crystal & space group & case & method & remark & result \\
\hline
a-InGaZnO$_{4}$ with 6.9 OH/nm² & - & reaction O-H* + O-Si(SiCl3)Cl2* → (O)2Si(SiCl3)Cl* + HCl (later ligand exchange; following O-H* + Si2Cl6 → O-Si(SiCl3)Cl2* + HCl; the grafted Si is bonded to one O of the surface; SiCl3 = trichlorosilyl), 1.16 nm² surface cell & rev-vdW-DF2//r²SCAN+rVV10 & not checked against measurements; may be largely strain; one patch of a glass that a learned potential made & reaction energy to the separated products 0.25 eV; reaction energy, final state = products on the surface before desorption -0.20 eV; ΔE$_{des}$ of the gaseous product 0.45 eV \\
gas-phase reaction ZnBr2 + H2O → ZnBr(OH) + HBr & - & - & CCSD(T)//PBE0-D3(BJ) & not checked against measurements & 298 K reaction enthalpy 99.8 kJ mol⁻¹ \\
bare C54-TiSi2(001) & - & tricarbonyl(trimethylenemethane)ruthenium adsorbed on a full inhibitor layer of (dimethylamino)trimethylsilane (bound by SiMe3(NMe2) → SiC3H9* + C2H6N*; 1.3 per nm²), less one molecule per cell,, 1.57 nm² cell & transition-state theory on optB88-vdW//r²SCAN+rVV10 & not checked against measurements; the adsorbed molecule has taken so much charge that it has all but reacted; the slab has a lower form; with estimated vibrations & Arrhenius activation energy for molecular desorption (250 °C) 2.89 eV; log10 of the rate constant for non-dissociative desorption in s⁻¹ at 150 °C -15.2; log10 of the rate constant for non-dissociative desorption in s⁻¹ at 250 °C -8.6; log10 of the rate constant for non-dissociative desorption in s⁻¹ at 350 °C -4.2 \\
InAs:Mg (F-43m, N_Mg = 6.6×10²⁰ cm⁻³, 3.7% of In sites) & - & neutral dopants in a periodic supercell, lattice constants fixed at the undoped r2SCAN+rVV10 values, without SOC & HSE06 on r²SCAN geometries & not checked against measurements & valence band maximum relative to the Fermi level 0.208 eV; conduction band edge energy measured from the Fermi level 0.652 eV \\
monoclinic HfO2 & P21/c & C on O's site next to F on O's site, charge +2, spin 1/2, on the O site with 3 Hf at a mean 2.08 Å and the O site with 3 Hf at a mean 2.08 Å, about C1 symmetry, nucleus: O with 4 Hf at 2.12 to 2.25 Å, 3.19 Å from the atom with the most spin & HSE06 & - & isotropic hyperfine parameter a for ¹⁷O -6.54 MHz; ¹⁷O dipolar hyperfine coupling T (A∥ = a$_{iso}$ + 2T) -2.12 MHz; ¹⁷O NQCC -0.87 MHz; asymmetry of the EFG tensor 0.54; spin-up minus spin-down electron count in the atom's Voronoi cell 0.018 electrons; integrated s spin density inside the atomic PAW sphere 0.001 electrons \\
H_i defect in amorphous In-Zn oxide, cation ratio In:Zn = 1:1 & - & E$_{F}$ − E$_{CBM}$ = 0, Δμ = 0 with respect to ½H$_{2}$ & HSE06 (relaxed in HSE06) & a learned potential made the glass; not checked against measurements & σ(E$_{f}$) at the most stable site across samples, q = +1 0.13 eV; sample-to-sample standard deviation of the defect formation energy at the lowest-energy site (q = -1, only hydride configurations counted at q = -1) 0.22 eV \\
HF-assisted hydrolysis of the Si-Br bond of SiH(SiH$_{3}$)$_{2}$-Br (cluster model of halogen-etched Si) in water & - & 3 additional explicit water molecules, 1 M etchant, direct pathway without an adduct, not the lowest path found & ωB97M-V/C-PCM//B3LYP-D4 & this method missed its lab check & Gibbs energy of activation at 25 °C taken as the largest increase from the reactants or any preceding minimum 47.2 kJ mol⁻¹ \\
beta-Si$_{3}$N$_{4}$ & - & Fe$_{\mathrm{Si}}$, charge +1, spin 5/2, about Cs symmetry, nucleus: Si with 4 N at 1.72 to 1.74 Å, 3.1 Å from the atom with the most spin, mean of 2 alike & r²SCAN on HSE06 geometries & a state with opposed spins is lower; not HSE06's ground state; the isotropic part lacks core polarization & isotropic ²⁹Si hyperfine parameter A$_{iso}$ -3.80 MHz; anisotropic ²⁹Si hyperfine constant b (A∥ = a + 2b) -0.56 MHz \\